DFT results

compound & symmetry & method & remark & result \\
\hline
AgAlGeS4 & C2 & HSE06 & doubtful: it includes the strain energy of another functional's geometry & relative energy vs. I-4 ordering 54.66 meV/atom \\
Zr2CoPtCu2Ga2 & P-4m2 & LDA & - & computed E_g 0.00 eV \\